Relaxed structures from a DFT study of C on Sb's site at the Sb core of the 30° Shockley partial in AlSb (F-43m)

They can include metastable forms and reference structures, such as a clean host or a free molecule. Learned potentials proposed many of the starting structures, and made any amorphous part.

The defect in the dipole's cell (Al288CSb287, charge -1), relaxed in r2SCAN:
576
Lattice="23.3494 -21.4254 1.0394 22.1577 21.4254 -0.9375 0 0 17.4789" pbc="T T T"
Sb 13.618 10.232 -0.4
Al 16.16 11.118 -0.264
Al 31.306 11.166 -0.335
Sb 18.728 6.663 -0.212
Sb 26.317 6.662 -0.183
Al 21.26 7.55 -0.178
Al 28.832 7.557 -0.242
Sb 21.241 10.227 -0.193
Sb 28.804 10.23 -0.247
Al 23.77 11.117 -0.19
Sb 16.189 13.801 -0.234
Sb 23.787 13.796 -0.152
Al 18.729 14.686 -0.157
Al 26.314 14.689 -0.192
Al 18.788 3.985 -0.136
Al 26.386 3.989 -0.122
Sb 18.799 17.364 -0.062
Sb 26.427 17.367 -0.131
Al 21.34 18.265 -0.037
Al 16.394 0.427 0.075
Sb 13.877 -0.502 0.182
Al 14.089 -3.182 0.297
Al 29.262 -3.128 0.251
Sb 31.916 -7.57 0.421
Sb 11.577 -4.007 0.36
Sb 34.472 -3.914 0.416
Al 11.649 -6.684 0.484
Al 34.45 -6.62 0.523
Sb 9.142 -7.603 0.62
Al 6.832 -3.198 0.687
Al 37.038 -3.068 0.911
Sb 6.995 -0.507 0.865
Al 4.465 0.426 1.001
Sb 44.863 -0.478 1.173
Al 42.379 0.444 1.238
Sb 4.657 3.103 1.304
Sb 37.207 -0.406 1.37
Al 7.221 3.964 1.356
Sb 7.261 6.654 1.476
Al 37.577 4.095 1.615
Sb 37.609 6.762 1.651
Al 9.804 7.531 1.691
Sb 12.409 3.029 1.848
Sb 35.074 3.257 1.807
Al 32.586 7.617 1.798
Sb 32.569 10.275 1.82
Al 12.352 11.163 1.758
Sb 14.905 6.652 1.872
Sb 30.094 6.67 1.935
Sb 17.436 10.23 1.933
Al 27.539 11.101 1.948
Al 14.951 3.966 1.961
Al 30.156 3.994 2.001
Sb 22.531 6.659 2.014
Al 17.445 7.548 1.959
Al 25.052 7.545 2.003
Sb 25.02 10.217 1.993
Al 19.972 11.118 1.989
Sb 19.995 13.798 2.027
Sb 27.533 13.769 1.985
Al 22.528 14.689 2.041
Sb 32.744 -0.459 2.114
Sb 20.08 3.101 2.065
Sb 27.65 3.095 2.068
Al 22.6 3.986 2.078
Sb 22.611 17.367 2.123
Al 25.151 18.268 2.078
Sb 17.752 -0.471 2.225
Sb 25.29 -0.473 2.226
Al 20.247 0.431 2.21
Al 27.803 0.422 2.182
Sb 20.401 -18.302 2.396
Al 22.924 -17.4 2.359
Sb 22.991 -14.723 2.442
Al 22.981 -6.7 2.449
Sb 22.898 -4.026 2.366
Al 17.864 -3.144 2.386
Al 25.426 -3.145 2.375
Al 12.677 0.404 2.425
Al 17.971 -13.809 2.506
Al 25.52 -13.831 2.451
Sb 25.546 -11.154 2.482
Sb 17.969 -11.14 2.535
Al 20.487 -10.254 2.484
Al 28.082 -10.275 2.53
Sb 20.46 -7.581 2.466
Sb 28.072 -7.595 2.499
Al 15.423 -6.722 2.537
Sb 15.37 -4.052 2.474
Sb 30.561 -4.021 2.479
Al 33.091 -3.085 2.53
Al 12.935 -10.286 2.631
Sb 12.92 -7.629 2.626
Al 30.606 -6.699 2.58
Al 35.059 0.716 2.614
Sb 33.174 -11.194 2.686
Sb 35.723 -7.563 2.74
Al 10.406 -3.308 2.738
Al 7.891 -6.784 2.838
Sb 7.897 -4.125 2.92
Al 38.274 -6.707 2.981
Sb 38.338 -4.027 3.073
Al 40.906 -3.15 3.176
Sb 3.133 -0.469 3.159
Al 8.028 0.459 3.175
Al 0.627 0.441 3.255
Sb 10.389 -0.698 3.424
Sb 41.152 -0.478 3.412
Al 38.655 0.404 3.515
Sb 8.479 3.092 3.577
Sb 38.8 3.11 3.752
Sb 11.075 6.612 3.918
Al 36.358 7.644 3.862
Al 11.069 3.909 3.954
Al 33.869 4.181 4.003
Sb 33.828 6.821 3.994
Al 13.613 7.545 4.029
Sb 13.62 10.242 3.97
Al 31.31 11.112 4.034
Al 28.831 7.55 4.127
Sb 28.797 10.218 4.124
Al 16.162 11.13 4.108
Sb 16.19 13.816 4.139
Sb 16.279 3.099 4.176
Sb 31.427 3.101 4.173
Al 18.802 3.998 4.231
Al 26.381 3.981 4.248
Sb 18.735 6.671 4.158
Sb 26.316 6.655 4.188
Al 21.264 7.552 4.193
Sb 21.239 10.227 4.177
Al 23.765 11.113 4.182
Sb 23.774 13.788 4.219
Al 18.735 14.696 4.217
Al 26.297 14.674 4.185
Al 31.521 0.404 4.323
Sb 23.867 3.092 4.275
Sb 26.338 17.349 4.266
Sb 18.816 17.374 4.318
Al 21.369 18.272 4.337
Sb 21.493 -0.465 4.425
Sb 29.021 -0.471 4.407
Al 16.572 0.44 4.421
Al 24.008 0.42 4.399
Sb 24.184 -18.305 4.527
Al 26.726 -17.409 4.532
Sb 14.12 -0.505 4.507
Al 19.149 -17.405 4.601
Sb 26.792 -14.73 4.628
Al 21.731 -13.831 4.636
Sb 24.255 -7.591 4.643
Sb 19.124 -4.022 4.589
Sb 26.713 -4.035 4.587
Al 21.636 -3.137 4.553
Al 29.244 -3.135 4.628
Sb 19.211 -14.726 4.676
Al 29.337 -13.858 4.696
Sb 21.746 -11.153 4.667
Sb 29.367 -11.168 4.724
Al 16.709 -10.253 4.732
Al 24.272 -10.267 4.665
Sb 16.681 -7.585 4.725
Al 19.193 -6.695 4.655
Al 26.784 -6.71 4.67
Al 14.139 -3.189 4.677
Sb 14.189 -11.119 4.828
Al 31.906 -10.27 4.847
Sb 31.919 -7.572 4.79
Sb 34.486 -3.916 4.78
Al 11.693 -6.869 4.868
Al 34.455 -6.623 4.89
Sb 11.704 -4.239 4.866
Sb 9.149 -7.656 5.004
Al 6.686 -3.165 5.127
Al 35.113 0.719 5.232
Al 37.072 -3.104 5.26
Sb 6.723 -0.473 5.292
Al 4.277 0.467 5.405
Sb 44.884 -0.468 5.552
Al 42.368 0.435 5.636
Sb 37.424 -0.475 5.72
Sb 4.624 3.126 5.684
Al 7.193 3.99 5.757
Sb 7.248 6.672 5.862
Al 37.602 4.098 5.957
Sb 37.616 6.764 6.029
Sb 35.116 3.236 6.133
Al 9.799 7.531 6.071
Al 12.35 11.161 6.131
Sb 12.446 3.055 6.197
Sb 14.916 6.669 6.237
Al 32.581 7.628 6.21
Sb 32.568 10.283 6.22
Al 14.971 3.989 6.324
Al 30.148 4 6.341
Sb 30.091 6.675 6.307
Al 17.453 7.556 6.329
Sb 17.44 10.235 6.303
Al 27.541 11.103 6.321
Sb 10.452 -0.703 6.362
Sb 20.076 3.1 6.44
Sb 27.644 3.096 6.438
Sb 22.53 6.659 6.386
Al 25.052 7.544 6.373
Sb 25.021 10.218 6.363
Al 19.975 11.118 6.361
Sb 19.998 13.796 6.398
Sb 27.538 13.773 6.355
Al 22.53 14.686 6.417
Sb 32.958 -0.397 6.469
Al 22.598 3.984 6.453
Sb 22.615 17.362 6.514
Al 25.153 18.261 6.501
Sb 25.267 -0.477 6.603
Al 12.829 0.425 6.63
Al 20.236 0.43 6.613
Al 27.767 0.422 6.576
Al 22.926 -17.405 6.728
Sb 17.73 -0.465 6.665
Sb 20.399 -18.307 6.768
Sb 22.994 -14.727 6.81
Al 25.526 -13.838 6.82
Sb 20.461 -7.582 6.842
Al 22.98 -6.701 6.822
Sb 22.898 -4.028 6.76
Sb 30.585 -3.999 6.842
Al 17.863 -3.14 6.782
Al 25.424 -3.148 6.757
Al 17.974 -13.804 6.875
Sb 25.551 -11.157 6.85
Sb 17.97 -11.136 6.909
Al 20.487 -10.254 6.858
Al 28.087 -10.273 6.898
Sb 28.082 -7.589 6.868
Al 15.419 -6.715 6.923
Al 30.618 -6.684 6.947
Sb 15.365 -4.043 6.884
Al 33.121 -3.048 6.887
Sb 33.173 -11.195 7.059
Al 12.935 -10.277 7.054
Sb 12.918 -7.62 7.087
Sb 35.72 -7.564 7.113
Al 10.436 -3.309 7.054
Al 7.896 -6.776 7.209
Sb 7.917 -4.112 7.266
Al 38.269 -6.704 7.36
Al 8.184 0.429 7.37
Sb 38.322 -4.021 7.465
Al 40.888 -3.14 7.547
Sb 3.116 -0.479 7.6
Al 0.627 0.442 7.659
Sb 41.069 -0.46 7.809
Sb 8.512 3.06 7.926
Al 38.56 0.477 7.959
Sb 38.787 3.155 8.134
Al 36.358 7.635 8.246
Al 11.087 3.885 8.319
Sb 11.081 6.594 8.287
Sb 13.619 10.233 8.341
Al 33.868 4.058 8.35
Sb 33.854 6.729 8.359
Al 13.614 7.535 8.4
Al 31.307 11.165 8.409
Sb 31.391 3.129 8.535
Sb 18.727 6.661 8.53
Al 28.832 7.557 8.5
Sb 21.241 10.227 8.549
Sb 28.805 10.229 8.496
Al 16.16 11.118 8.478
Sb 16.19 13.802 8.505
Al 31.601 0.465 8.614
Sb 16.252 3.091 8.55
Sb 23.872 3.092 8.648
Al 18.785 3.983 8.605
Al 26.386 3.989 8.62
Sb 26.317 6.662 8.56
Al 21.258 7.549 8.565
Al 23.77 11.117 8.555
Sb 23.788 13.796 8.592
Al 18.731 14.686 8.583
Al 26.315 14.689 8.561
Sb 29.091 -0.461 8.745
Sb 18.802 17.363 8.675
Sb 26.431 17.367 8.663
Al 21.343 18.264 8.702
Sb 21.513 -0.474 8.797
Al 16.39 0.422 8.816
Al 24.014 0.42 8.778
Sb 24.182 -18.303 8.903
Al 26.719 -17.403 8.919
Al 21.609 -3.146 8.94
Sb 13.871 -0.507 8.939
Al 19.152 -17.398 8.973
Sb 19.213 -14.719 9.046
Sb 26.79 -14.726 9.008
Al 21.734 -13.83 9.004
Sb 21.752 -11.153 9.036
Al 24.278 -10.266 9.033
Sb 24.26 -7.589 9.013
Al 19.19 -6.7 9.029
Al 26.79 -6.707 9.039
Sb 19.085 -4.03 8.996
Sb 26.732 -4.029 8.956
Al 29.263 -3.129 8.991
Al 29.332 -13.848 9.08
Sb 29.365 -11.162 9.098
Al 16.704 -10.258 9.108
Sb 16.682 -7.592 9.1
Al 14.08 -3.189 9.076
Sb 14.182 -11.119 9.238
Al 31.904 -10.266 9.217
Sb 31.916 -7.569 9.16
Sb 34.472 -3.914 9.153
Al 11.649 -6.677 9.267
Al 34.45 -6.62 9.262
Sb 9.143 -7.604 9.391
Sb 11.575 -3.997 9.398
Al 6.832 -3.188 9.548
Al 37.039 -3.069 9.647
Sb 6.997 -0.499 9.612
Al 4.466 0.429 9.752
Sb 44.866 -0.479 9.913
Al 42.381 0.443 9.977
Sb 4.654 3.105 10.047
Sb 37.208 -0.408 10.108
Al 7.217 3.965 10.12
Sb 7.26 6.654 10.225
Al 37.581 4.086 10.361
Sb 37.617 6.751 10.408
Al 9.803 7.53 10.434
Sb 35.076 3.256 10.549
Al 32.59 7.636 10.544
Al 12.35 11.162 10.499
Sb 12.399 3 10.591
Sb 14.9 6.636 10.613
Sb 32.574 10.298 10.569
Al 14.935 3.945 10.706
Al 30.16 4.004 10.743
Sb 30.101 6.683 10.677
Al 17.437 7.538 10.701
Al 25.051 7.545 10.746
Sb 17.431 10.222 10.674
Sb 25.024 10.217 10.736
Al 19.967 11.112 10.731
Al 27.544 11.106 10.693
Sb 27.536 13.771 10.733
Sb 20.07 3.09 10.807
Sb 27.654 3.101 10.809
Al 22.592 3.981 10.82
Sb 22.529 6.655 10.755
Sb 19.989 13.793 10.768
Al 22.522 14.685 10.783
Al 25.13 18.266 10.842
Sb 32.745 -0.46 10.854
Al 27.806 0.427 10.924
Sb 22.595 17.363 10.871
Sb 17.73 -0.486 10.97
Sb 25.294 -0.47 10.968
Al 20.229 0.419 10.954
Sb 20.403 -18.304 11.136
Al 22.925 -17.401 11.099
Sb 22.912 -4.027 11.124
Al 25.437 -3.142 11.122
Sb 22.994 -14.725 11.18
Al 17.974 -13.806 11.249
Al 25.522 -13.832 11.193
Sb 25.549 -11.156 11.222
Al 20.491 -10.256 11.227
Sb 20.462 -7.583 11.214
Sb 28.075 -7.596 11.24
Al 22.982 -6.702 11.193
Sb 30.565 -4.021 11.218
Al 17.76 -3.156 11.176
Al 12.661 0.37 11.2
Sb 17.973 -11.136 11.281
Al 28.084 -10.276 11.273
Al 15.391 -6.695 11.27
Al 30.608 -6.699 11.32
Sb 15.229 -4.037 11.329
Al 33.093 -3.085 11.269
Sb 33.173 -11.195 11.426
Al 12.907 -10.178 11.426
Al 35.061 0.714 11.353
Sb 35.722 -7.564 11.479
Sb 12.863 -7.496 11.482
Al 7.888 -6.768 11.618
Al 38.273 -6.708 11.72
Sb 8.031 -4.121 11.73
Sb 38.335 -4.028 11.81
Al 40.902 -3.152 11.911
Sb 3.131 -0.471 11.905
Al 8.057 0.397 11.931
Al 10.657 -3.51 12.02
Al 0.627 0.441 11.997
Sb 10.407 -0.797 12.188
Sb 41.154 -0.482 12.15
Al 38.658 0.395 12.254
Sb 8.491 3.046 12.317
Sb 38.806 3.098 12.491
Al 36.355 7.66 12.6
Al 11.068 3.897 12.695
Al 33.872 4.185 12.743
Sb 11.072 6.602 12.657
Sb 33.83 6.826 12.734
Sb 13.617 10.236 12.709
Al 13.609 7.538 12.767
Al 16.158 11.125 12.847
Al 31.363 11.22 12.773
Sb 16.237 3.029 12.917
Sb 31.43 3.106 12.912
Sb 18.717 6.639 12.897
Sb 26.335 6.677 12.927
Al 21.248 7.534 12.932
Al 28.852 7.594 12.866
Sb 21.23 10.212 12.916
Sb 28.845 10.274 12.863
Al 23.757 11.104 12.922
Sb 16.185 13.812 12.878
Al 26.285 14.668 12.927
Sb 23.873 3.099 13.014
Al 18.764 3.956 12.97
Al 26.388 3.997 12.987
Sb 23.764 13.779 12.96
Al 18.729 14.692 12.957
Sb 26.336 17.34 13.01
Sb 29.025 -0.469 13.147
Al 24.008 0.425 13.137
Al 31.524 0.408 13.063
Sb 18.8 17.371 13.058
Al 21.347 18.272 13.075
Sb 21.491 -0.463 13.163
Al 16.479 0.345 13.159
Sb 24.184 -18.305 13.269
Al 19.152 -17.407 13.34
Al 26.727 -17.411 13.278
Sb 19.104 -4.025 13.326
Sb 26.726 -4.035 13.328
Al 21.621 -3.136 13.291
Sb 14.041 -0.691 13.251
Sb 19.217 -14.728 13.414
Sb 26.793 -14.731 13.37
Al 29.339 -13.861 13.445
Al 21.735 -13.834 13.375
Sb 21.752 -11.157 13.406
Al 24.277 -10.27 13.405
Sb 24.259 -7.594 13.383
Al 19.176 -6.698 13.394
Al 26.788 -6.71 13.41
Al 29.253 -3.133 13.368
Sb 29.368 -11.171 13.467
Al 16.707 -10.234 13.471
Sb 16.661 -7.569 13.461
Sb 31.92 -7.572 13.53
Sb 34.487 -3.917 13.519
Al 13.555 -3.447 13.465
Sb 14.187 -11.098 13.567
Al 31.906 -10.271 13.587
Al 34.455 -6.624 13.629
Al 11.686 -6.215 13.612
C 11.68 -4.205 13.601
Sb 9.268 -7.528 13.743
Al 6.699 -3.21 13.874
Al 37.072 -3.106 13.999
Sb 6.72 -0.509 14.037
Al 35.114 0.716 13.97
Al 4.285 0.461 14.147
Sb 44.879 -0.469 14.291
Al 42.366 0.435 14.375
Sb 4.631 3.119 14.424
Sb 37.426 -0.478 14.46
Al 7.209 3.961 14.496
Sb 7.253 6.651 14.602
Al 37.605 4.09 14.689
Sb 37.624 6.753 14.751
Al 9.798 7.526 14.808
Sb 12.442 3.035 14.933
Sb 35.117 3.234 14.87
Al 32.585 7.645 14.944
Al 12.349 11.159 14.87
Sb 14.913 6.657 14.974
Sb 30.095 6.687 15.043
Sb 17.436 10.228 15.04
Sb 32.57 10.303 14.952
Sb 10.485 -0.806 15.087
Al 14.961 3.975 15.059
Al 30.151 4.009 15.077
Sb 22.529 6.656 15.122
Al 17.447 7.548 15.065
Al 25.053 7.547 15.109
Sb 25.027 10.22 15.1
Al 19.97 11.113 15.098
Al 27.549 11.112 15.054
Sb 19.991 13.79 15.137
Sb 27.546 13.78 15.089
Al 10.712 -3.516 15.248
Sb 32.96 -0.398 15.208
Sb 20.068 3.092 15.175
Sb 27.647 3.101 15.175
Al 22.592 3.981 15.188
Al 22.521 14.682 15.155
Sb 22.591 17.359 15.246
Al 25.122 18.259 15.218
Sb 25.27 -0.474 15.339
Al 12.818 0.399 15.336
Al 20.219 0.422 15.345
Al 27.77 0.427 15.313
Sb 17.708 -0.473 15.395
Sb 20.399 -18.307 15.509
Al 22.925 -17.406 15.468
Sb 15.235 -4.046 15.528
Sb 22.907 -4.029 15.483
Al 17.761 -3.147 15.465
Al 25.43 -3.144 15.49
Sb 22.995 -14.728 15.551
Al 17.978 -13.803 15.609
Al 25.526 -13.839 15.56
Sb 25.552 -11.159 15.591
Sb 17.974 -11.136 15.639
Al 20.491 -10.256 15.593
Al 28.087 -10.272 15.639
Sb 20.461 -7.584 15.573
Sb 28.084 -7.589 15.608
Al 22.98 -6.702 15.557
Sb 30.589 -3.999 15.583
Al 33.124 -3.049 15.627
Al 12.904 -10.18 15.738
Sb 12.855 -7.498 15.711
Al 15.39 -6.704 15.669
Al 30.619 -6.684 15.687
Sb 33.171 -11.198 15.799
Sb 35.718 -7.566 15.853
Al 7.899 -6.75 15.907
Sb 8.088 -4.103 15.927
Al 38.267 -6.705 16.1
Al 8.214 0.362 16.1
Sb 38.317 -4.022 16.206
Al 40.881 -3.14 16.29
Sb 3.108 -0.482 16.334
Al 0.623 0.444 16.397
Sb 41.067 -0.46 16.55
Al 38.559 0.477 16.699
Sb 8.529 3.014 16.66
Sb 38.786 3.156 16.872
Al 36.357 7.633 16.948
Al 11.089 3.882 17.049
Sb 11.081 6.591 17.023
Al 33.868 4.056 17.085
Sb 33.854 6.728 17.087
Al 13.614 7.534 17.135
Sb 16.255 3.094 17.287
Sb 31.391 3.128 17.27
Al 31.601 0.464 17.351
Sb 23.872 3.093 17.383
Sb 21.511 -0.472 17.526
Sb 29.09 -0.461 17.483
Al 24.013 0.42 17.511
Sb 24.182 -18.302 17.643
Al 21.603 -3.146 17.644
Al 19.151 -17.398 17.712
Al 26.722 -17.406 17.655
Sb 26.79 -14.728 17.748
Al 21.733 -13.83 17.744
Sb 24.259 -7.588 17.749
Sb 19.077 -4.03 17.655
Sb 26.731 -4.028 17.693
Sb 19.212 -14.719 17.783
Al 29.333 -13.851 17.812
Sb 21.751 -11.152 17.775
Sb 29.365 -11.164 17.836
Al 16.706 -10.263 17.835
Al 24.277 -10.265 17.771
Sb 16.682 -7.598 17.825
Al 19.188 -6.701 17.756
Al 26.789 -6.706 17.776
Sb 14.181 -11.121 17.893
Al 31.904 -10.267 17.956
